First-principles data

| Crystal | Space group | Theory | Hole effective mass mh* harmonically averaged over directions [m_0] | G_VRH [GPa] | Hill-averaged Young's modulus [GPa] |
|---|---|---|---|---|---|
| Al4AsSb3 | Amm2 | GGA-PBEsol | 0.173 | 30.62 | 77.90 |